First-principles data

monoclinic NaLiTiS3 (sodium lithium titanium sulfide) in P21/m, #11 was studied in r2SCAN, where its average volume per atom equals 18.4 Å^3/atom.
Within r2SCAN, monoclinic Sr3Au2Ge2 (strontium gold germanide) in C2/m, #12 is found to have an average atomic basin volume of strontium from Bader analysis of 20.6 Å³, an average atomic basin volume of gold from Bader analysis of 30.9 Å³ and an average atomic basin volume of germanium from Bader analysis of 35.7 Å³.
Within r2SCAN, monoclinic intermetallic Ca8Pt2Ga in C2/m, #12 is found to have a real part of the dielectric function at 633 nm of -7.8 and an optical dielectric constant (imaginary part, 633 nm) of 11.
Within r2SCAN, orthorhombic intermetallic LaRuZn4 in Pmma, #51 is found to have an unscreened Drude plasma energy of 3.71 eV, a lowest bare plasma energy over all polarisations of 2.88 eV, a position of the lowest plasmon resonance of 13.08 eV, a plasmonic FOM (−Re ε/Im ε) at 633 nm of 0.21, a solar absorptance of an opaque sample of 41 % and a daylight transmittance of a 10 nm film of 31 %.
Within r2SCAN, orthorhombic intermetallic Fe6Co5Ir in Immm, #71 is found to have a net magnetic moment μ of 2.37 Bohr magnetons per atom.
HfMnIrAl in I-4m2 was studied in r2SCAN, where its magnitude of the spin contribution to the manganese magnetic moment in the presence of SOC equals 3.75 μ_B.
hexagonal intermetallic LaAu3Al in P63/mmc, #194 was studied in r2SCAN, where its average net Bader charge per La atom equals 1.74 e, its average net Bader charge per Au atom equals -1.22 e and its average net Bader charge per Al atom equals 1.93 e.
Within r2SCAN, orthorhombic Ge1 Pt1 Te1 in Pmn21, #31 is found to have an optical absorption per unit volume of a small spherical particle in water between 400 and 700 nm of 8.1 μm²/μm³ and an optical absorption per unit volume of a small spherical particle in water between 700 and 1350 nm of 1.8 μm²/μm³.